Computed values

- MFM capacitor at V = 0 (film: Pca21 Hf$_{0.5}$Zr$_{0.5}$O$_{2}$ (001), both electrodes: W (110)), 8 cation planes thick, ordered alloy, bcc W strained to fit the film, abrupt single-domain model, polarization counted from cubic fluorite, with Ru in place of the metal of the electrode's first plane at its top interface, polarized away from the top interface, at the interface that the polarization points away from: r2SCAN+rVV10 (remark: not checked against measurements) areal density of contacts from the film's Zr to the electrode's Ru 10.1 per nm², shortest length of contacts from the film's Zr to the electrode's Ru 2.92 Å, mean length of contacts from the film's Zr to the electrode's Ru 3.29 Å